formula, symmetry, case, functional, result
Ca₃InO (calcium indium oxide), Pm3̄m, "Cd_Ca center, 1 in every 21 substituted", r²SCAN, DOS near EF (about ±0.4 eV) 0.422 states/eV per atom
Fe₇Rh intermetallic, Im3̄m, "neutral Fe_Rh center, 32-site supercell", LDA, DOS near EF (about ±0.4 eV) 1.016 states/eV per atom; spin polarization near EF 15.08 %; total magnetic moment per cell 72.03 Bohr magnetons; maximum local spin moment 2.467 Bohr magnetons